Calculated properties

crystal  symmetry  theory  result
Ta2CS  P63/mmc  r2SCAN+rVV10  atomic volume 13.5 Å³/atom
polycrystal of Cu + 0.42% Zr with 30 nm grains separated by Σ5(310) boundaries  -  Ours   (PBE) with saddles  Ea for metal self-diffusion in the solute-decorated GB 1.35 eV; residual solute content in the grains 0.037 at%; energy of segregation -1.63 eV; log₁₀ of the time to failure in hours 6.25
ordered BSe0.5S0.5  P3m1, trigonal  rev-vdW-DF2  energy per unit area required to peel a layer from the bulk 17.7 meV/Å²
LuPdPb intermetallic  F-43m, cubic  r2SCAN+rVV10  atomic volume 23.6 Å³/atom